Simulation summary

When an O atom (neighbours In at 2.09 Å (which has 4 O), In at 2.10 Å (5 O), In at 2.14 Å (5 O); 2.46 Å from the defect) at an O vacancy holding one H (charge +1; as H on metal; the missing O was bonded to 3 In; nearest metals In at 1.9 Å, In at 2.1 Å, In at 2.1 Å, Zn at 3.2 Å and Zn at 3.4 Å) in amorphous InGaZnO4 of low density (4.75 g/cm³) is calculated with HSE06 ΔSCF on r2SCAN geometries (remark: not checked against measurements; a learned potential made the glass; without the cell's charged background, about 0.2 eV higher per unit of positive charge), the oxygen 1s core-level binding energy minus its mean value in the film without defects is -0.24 eV.